Simulation summary

## Ag₄CdGe₂S₇ (Cc), Ga on the Ge site (GaGe) (site 1 of 2), on 1 of 4 sublattice sites
MACE-MPA-0 (machine-learned potential) results
substitution energy: -0.54 eV

## fergusonite LuNbO4 (C2/c), P substituting for O (4-fold site), 6.25% P
AM05 results
calculated HOMO-LUMO gap: 0.495 eV